Calculated properties

amorphous InGaZnO4 (cooled at 270 K/ps), O atom (neighbours Zn at 1.91 Å (which has 4 O), Zn at 1.95 Å (3 O), Zn at 2.05 Å (4 O), In at 2.23 Å (5 O); 2.68 Å from the defect) at an O vacancy (charge 0; the missing O was bonded to 2 In, 1 Ga and 1 Zn; nearest metals Ga at 1.6 Å, In at 1.9 Å, Zn at 2.0 Å, In at 2.3 Å and In at 3.6 Å), 1 eV broadening, energy scale calibrated to ZnO's measured peak by LAK with a full core hole on r2SCAN geometries (remark: such values missed their lab check; a learned potential made the glass) -> O K-edge onset energy (σ = 0.25 Mb) 531.96 eV, O K-edge absorption centroid position in the 528–548 eV window 538.32 eV, oxygen K-edge absorption peak energy (1st of 4 peaks) 534.4 eV, photon energy of O K-edge absorption peak 2 of 4 537.5 eV, O K-edge absorption peak energy (3rd of 4 peaks) 541.2 eV, O K-edge NEXAFS peak position (4th of 4) 546.4 eV